Crystal & Symmetry & Method & Remark & Excess enthalpy over a mechanical mixture of P-62m ScMnGe and P-62m HfMnGe [meV/atom] \\
\hline
HfSc2Mn3Ge3 & Amm2 & TPSS & doubtful: it includes the strain energy of another functional's geometry & 4.021 \\